Simulation summary

GGA-PBE gives the (110) surface of AlN (Fm-3m) (10.0 Å film) a valence band maximum below the vacuum level of 4.5 eV. In experiments on AlN (P63mc), the ionisation energy is 9.5 eV (air-exposed epitaxial film, unchanged after sputter and anneal, synchrotron ARUPS).
GGA-PBEsol gives a neutral P_i center in ScAlPAs (Pmn2_1) (32-atom supercell, elemental reference states) a formation energy of 0.9 eV.